{"compound": "the gas-phase dissociation C6HF5⁺ → C6HF4⁺ (SMILES Fc1[c]cc(F)c(F)c1F) + F", "system": "parent molecule: pentafluorobenzene", "method": "ωB97M-V//ωB97X-D3(BJ)", "remark": "not checked against measurements", "dissociation energy at 0 K [eV]": 5.41}
{"compound": "amorphous indium gallium zinc oxide with an atomic ratio of In:Ga:Zn = 5:1:6", "system": "Ga atom (neighbours O at 1.82, 1.83, 1.87 and 1.89 Å; nearest metal Zn at 2.93 Å), defect-free, quenched sample 1", "method": "r2SCAN", "remark": "not checked against measurements; a learned potential made the glass", "initial-state Ga 1s binding-energy shift (relative to its element's mean in the defect-free film) [eV]": 0.19}